Crystal; Symmetry; System; Functional; Remark; Result
Mo; Im-3m; free-standing 0.46 nm thick (111) film, 5 atomic layers, 300 K, current along [10-1]; PBEsol + non-self-consistent spin-orbit coupling on rescaled r2SCAN geometries; "not checked against measurements; very sensitive to the Fermi level"; "ballistic conductance per width (Fermi level shifted by -0.2 eV) 4.24 G₀/nm; ballistic conductance per width (Fermi level shifted by -0.1 eV) 4.90 G₀/nm; ballistic conductance per width (Fermi level shifted by +0.1 eV) 0.957 G₀/nm; ballistic conductance per width (Fermi level shifted by +0.2 eV) 1.25 G₀/nm"
Cu; Fm-3m; freestanding 3.04 nm thick membrane with (100) surface orientation, made, conduction along [001] at 300 K, 17 atomic planes thick; PBEsol on rescaled r2SCAN geometries; not checked against measurements; "ballistic conductance per width 42.8 G₀/nm; ballistic conductance per cross-sectional area 1.09 ×10¹⁵ S/m²; ratio to the bulk's ballistic conductance per area 0.979; ratio to the bulk's conductivity (at the same constant relaxation time) 0.951"
Ir; Fm-3m; freestanding 0.68 nm thick membrane with (110) surface orientation, made, slab of 5 atomic layers, ordered H adlayer (9.5 atoms/nm²) on the top surface, 300 K, transport along [1-10]; PBEsol on rescaled r2SCAN geometries; "not checked against measurements; functionals differ widely on its moments"; "ballistic conductance per width 15.0 G₀/nm; ballistic conductance per cross-sectional area 1.71 ×10¹⁵ S/m²; ratio to the bulk's ballistic conductance per area 0.838; ratio to the bulk's conductivity (at the same constant relaxation time) 0.491; ratio to the clean film's ballistic conductance (along the same crystal direction) 0.972"
PtAl; P2_13; freestanding 0.34 nm thick membrane with (110) surface orientation, made, 6-atomic-layer slab, Al-terminated on both sides, unrelaxed spacing of 0.65 Å to the subsurface Al/Pt layer, T = 300 K, transport along [1-10]; r2SCAN; not checked against measurements; "ballistic conductance per width (Fermi level shifted by -0.2 eV) 2.11 G₀/nm; ballistic conductance per width (Fermi level shifted by -0.1 eV) 2.17 G₀/nm; ballistic conductance per width (Fermi level shifted by +0.1 eV) 2.79 G₀/nm; ballistic conductance per width (Fermi level shifted by +0.2 eV) 2.77 G₀/nm"
RuAl; Pm-3m; freestanding 0.78 nm thick membrane with (111) surface orientation, made, 9-atomic-layer slab, Al termination on both surfaces, ordered O overlayer adsorbed on the upper one at a coverage of 6.5 atoms/nm², 300 K, current ∥ [10-1]; r2SCAN; not checked against measurements; "ballistic conductance per width (Fermi level shifted by -0.2 eV) 4.18 G₀/nm; ballistic conductance per width (Fermi level shifted by -0.1 eV) 4.10 G₀/nm; ballistic conductance per width (Fermi level shifted by +0.1 eV) 4.53 G₀/nm; ballistic conductance per width (Fermi level shifted by +0.2 eV) 5.15 G₀/nm"
TiSi2; Fddd; freestanding 0.87 nm thick membrane with (111) surface orientation, made, cell axes a, b, c in order of increasing length, atomic layers: 14, termination: Si on both faces, unrelaxed outermost Si–Si interlayer spacing: 0.28 Å, temperature: 300 K, transport direction: [10-1]; r2SCAN; "not checked against measurements; partly reconstructed from the ideal cut"; "ballistic conductance per width (Fermi level shifted by -0.2 eV) 5.00 G₀/nm; ballistic conductance per width (Fermi level shifted by -0.1 eV) 4.49 G₀/nm; ballistic conductance per width (Fermi level shifted by +0.1 eV) 4.31 G₀/nm; ballistic conductance per width (Fermi level shifted by +0.2 eV) 4.14 G₀/nm"
Ta; Im-3m; freestanding 0.7 nm thick membrane with (110) surface orientation, made, slab of 3 atomic layers, ordered Cl adlayer (6.5 atoms/nm²) on the top surface, 300 K, transport along [001]; PBEsol + non-self-consistent spin-orbit coupling on rescaled r2SCAN geometries; not checked against measurements; "ballistic conductance per width 11.6 G₀/nm; ballistic conductance per cross-sectional area 1.29 ×10¹⁵ S/m²; ratio to the bulk's ballistic conductance per area 0.692; ratio to the bulk's conductivity (at the same constant relaxation time) 0.590; ratio to the clean film's ballistic conductance (along the same crystal direction) 0.710"
CoSi2; Fm-3m; freestanding 0.75 nm thick membrane with (110) surface orientation, made, slab of 4 atomic layers, ordered H adlayer (5 atoms/nm²) on the top surface, 300 K, transport along [1-10]; r2SCAN; not checked against measurements; "ballistic conductance per width (Fermi level shifted by -0.2 eV) 6.24 G₀/nm; ballistic conductance per width (Fermi level shifted by -0.1 eV) 6.85 G₀/nm; ballistic conductance per width (Fermi level shifted by +0.1 eV) 6.12 G₀/nm; ballistic conductance per width (Fermi level shifted by +0.2 eV) 4.77 G₀/nm"
NiAl; Pm-3m; freestanding 0.74 nm thick membrane with (111) surface orientation, made, 9-atomic-layer slab, Al termination on both surfaces, ordered N overlayer adsorbed on the upper one at a coverage of 7.1 atoms/nm², 300 K, current ∥ [10-1]; PBEsol on rescaled r2SCAN geometries; not checked against measurements; "ballistic conductance per width 5.59 G₀/nm; ballistic conductance per cross-sectional area 0.582 ×10¹⁵ S/m²; ratio to the bulk's ballistic conductance per area 0.565; ratio to the bulk's conductivity (at the same constant relaxation time) 0.315; ratio to the clean film's ballistic conductance (along the same crystal direction) 0.577"
Al; Fm-3m; free-standing 1.15 nm thick (111) film, 5 atomic layers, 300 K, current along [1-21]; PBEsol on rescaled r2SCAN geometries; not checked against measurements; "ballistic conductance per width 21.2 G₀/nm; ballistic conductance per cross-sectional area 1.41 ×10¹⁵ S/m²; ratio to the bulk's ballistic conductance per area 0.943; ratio to the bulk's conductivity (at the same constant relaxation time) 0.792"
NiSi; Pnma; free-standing 0.83 nm thick (010) film, 5 atomic layers, 300 K, current along [001]; RPBE on rescaled r2SCAN geometries; not checked against measurements; "ballistic conductance per width 4.32 G₀/nm; ballistic conductance per cross-sectional area 0.395 ×10¹⁵ S/m²; ratio to the bulk's ballistic conductance per area 0.807; ratio to the bulk's conductivity (at the same constant relaxation time) 0.410"
CuAl2; I4/mcm; freestanding 0.57 nm thick membrane with (110) surface orientation, made, ordered hydrogen adsorption at 4.9 atoms/nm² on the upper face of a slab of 5 atomic planes, each side ending in Al initially 1.35 Å from the Al plane beneath, conduction along [1-1-1] at 300 K; PBEsol on rescaled r2SCAN geometries; not checked against measurements; "ballistic conductance per width (Fermi level shifted by -0.2 eV) 4.81 G₀/nm; ballistic conductance per width (Fermi level shifted by -0.1 eV) 6.01 G₀/nm; ballistic conductance per width (Fermi level shifted by +0.1 eV) 5.22 G₀/nm; ballistic conductance per width (Fermi level shifted by +0.2 eV) 4.25 G₀/nm"
MoSi2; I4/mmm; freestanding 1.19 nm thick membrane with (101) surface orientation, made, 12 atomic planes, Si termination top and bottom, bulk-truncated d12(Si–Mo) = 0.99 Å, 300 K, I ∥ [1-1-1]; PBEsol on rescaled r2SCAN geometries; not checked against measurements; "ballistic conductance per width (Fermi level shifted by -0.2 eV) 6.49 G₀/nm; ballistic conductance per width (Fermi level shifted by -0.1 eV) 6.76 G₀/nm; ballistic conductance per width (Fermi level shifted by +0.1 eV) 5.88 G₀/nm; ballistic conductance per width (Fermi level shifted by +0.2 eV) 4.71 G₀/nm"
RhAl; Pm-3m; freestanding 1.05 nm thick membrane with (110) surface orientation, made, slab of 5 atomic layers, ordered H adlayer (8 atoms/nm²) on the top surface, 300 K, transport along [1-10]; RPBE on rescaled r2SCAN geometries; not checked against measurements; "ballistic conductance per width 5.12 G₀/nm; ballistic conductance per cross-sectional area 0.371 ×10¹⁵ S/m²; ratio to the bulk's ballistic conductance per area 0.885; ratio to the bulk's conductivity (at the same constant relaxation time) 0.738; ratio to the clean film's ballistic conductance (along the same crystal direction) 0.970"
W; Im-3m; freestanding 2.92 nm thick membrane with (110) surface orientation, made, conduction along [1-1-1] at 300 K, 13 atomic planes thick; RPBE on rescaled r2SCAN geometries; not checked against measurements; "ballistic conductance per width 35.6 G₀/nm; ballistic conductance per cross-sectional area 0.937 ×10¹⁵ S/m²; ratio to the bulk's ballistic conductance per area 1.09; ratio to the bulk's conductivity (at the same constant relaxation time) 0.923"
CoAl; Pm-3m; free-standing 1.2 nm thick (110) film, 6 atomic layers, with 8.9 F atoms/nm² adsorbed in an ordered layer on the top face, 300 K, current along [1-10]; PBEsol; not checked against measurements; "ballistic conductance per width (Fermi level shifted by -0.2 eV) 6.49 G₀/nm; ballistic conductance per width (Fermi level shifted by -0.1 eV) 6.21 G₀/nm; ballistic conductance per width (Fermi level shifted by +0.1 eV) 4.86 G₀/nm; ballistic conductance per width (Fermi level shifted by +0.2 eV) 5.19 G₀/nm"
Ru; P6_3/mmc; freestanding 1.71 nm thick membrane with (0001) surface orientation, made, slab of 8 atomic layers, ordered O adlayer (7.9 atoms/nm²) on the top surface, 300 K, transport along [11-20]; PBEsol on rescaled r2SCAN geometries; not checked against measurements; "ballistic conductance per width (Fermi level shifted by -0.2 eV) 27.4 G₀/nm; ballistic conductance per width (Fermi level shifted by -0.1 eV) 26.7 G₀/nm; ballistic conductance per width (Fermi level shifted by +0.1 eV) 28.6 G₀/nm; ballistic conductance per width (Fermi level shifted by +0.2 eV) 28.9 G₀/nm"
Os; P6_3/mmc; freestanding 4.97 nm thick membrane with (0001) surface orientation, made, conduction along [1-100] at 300 K, 23 atomic planes thick; r2SCAN; not checked against measurements; "ballistic conductance per width (Fermi level shifted by -0.2 eV) 74.5 G₀/nm; ballistic conductance per width (Fermi level shifted by -0.1 eV) 74.1 G₀/nm; ballistic conductance per width (Fermi level shifted by +0.1 eV) 76.4 G₀/nm; ballistic conductance per width (Fermi level shifted by +0.2 eV) 76.0 G₀/nm"
Al3Sc; Pm-3m; freestanding 0.72 nm thick membrane with (110) surface orientation, made, 5-atomic-layer slab, Al termination on both surfaces, ordered H overlayer adsorbed on the upper one at a coverage of 4.2 atoms/nm², 300 K, current ∥ [1-10]; r2SCAN; not checked against measurements; "ballistic conductance per width 5.13 G₀/nm; ballistic conductance per cross-sectional area 0.550 ×10¹⁵ S/m²; ratio to the bulk's ballistic conductance per area 0.962; ratio to the bulk's conductivity (at the same constant relaxation time) 0.673; ratio to the clean film's ballistic conductance (along the same crystal direction) 0.843"
TiN; Fm-3m; freestanding 0.64 nm thick membrane with (100) surface orientation, made, slab of 3 atomic layers, ordered F adlayer (5.6 atoms/nm²) on the top surface, 300 K, transport along [011]; RPBE on rescaled r2SCAN geometries; not checked against measurements; "ballistic conductance per width 7.47 G₀/nm; ballistic conductance per cross-sectional area 0.903 ×10¹⁵ S/m²; ratio to the bulk's ballistic conductance per area 0.734; ratio to the bulk's conductivity (at the same constant relaxation time) 0.647; ratio to the clean film's ballistic conductance (along the same crystal direction) 0.776"
Co; P6_3/mmc; freestanding 0.49 nm thick membrane with (11-20) surface orientation, made, conduction along [1-100] at 300 K, 4 atomic planes thick; PBEsol; not checked against measurements; "ballistic conductance per width (Fermi level shifted by -0.2 eV) 6.65 G₀/nm; ballistic conductance per width (Fermi level shifted by -0.1 eV) 6.39 G₀/nm; ballistic conductance per width (Fermi level shifted by +0.1 eV) 7.45 G₀/nm; ballistic conductance per width (Fermi level shifted by +0.2 eV) 6.36 G₀/nm"
Au; Fm-3m; freestanding 1.43 nm thick membrane with (111) surface orientation, made, conduction along [10-1] at 300 K, 6 atomic planes thick; PBEsol on rescaled r2SCAN geometries; not checked against measurements; "ballistic conductance per width 17.1 G₀/nm; ballistic conductance per cross-sectional area 0.939 ×10¹⁵ S/m²; ratio to the bulk's ballistic conductance per area 1.02; ratio to the bulk's conductivity (at the same constant relaxation time) 0.973"
TaP; I4_1md; freestanding 1.16 nm thick membrane with (100) surface orientation, made, conduction along [010] at 300 K, 7 atomic planes thick; r2SCAN; "not checked against measurements; magnetic here, unlike the bulk, perhaps spuriously"; "ballistic conductance per width 3.36 G₀/nm; ballistic conductance per cross-sectional area 0.224 ×10¹⁵ S/m²; ratio to the bulk's ballistic conductance per area 4.39; ratio to the bulk's conductivity (at the same constant relaxation time) 2.79; share of the ballistic conductance in the majority spin channel 50 %"
IrAl; Pm-3m; freestanding 1.05 nm thick membrane with (100) surface orientation, made, 7 atomic planes, both outermost planes Al, [011] transport at 300 K; r2SCAN; "not checked against measurements; magnetic here, unlike the bulk, perhaps spuriously"; "ballistic conductance per width 5.46 G₀/nm; ballistic conductance per cross-sectional area 0.404 ×10¹⁵ S/m²; ratio to the bulk's ballistic conductance per area 1.32; ratio to the bulk's conductivity (at the same constant relaxation time) 1.15; share of the ballistic conductance in the majority spin channel 74 %"